Calculated properties

monoclinic C$_4$H$_9$NO$_4$Se (space group Pc), at 1.5 GPa
functional: B3PW91
calculated bandgap energy: 5.45 eV

tetragonal Sn$_2$SeO$_5$ (space group P-42$_1$c), on the lattice of Sn2SO5
functional: HISS
calculated bandgap energy: 4.46 eV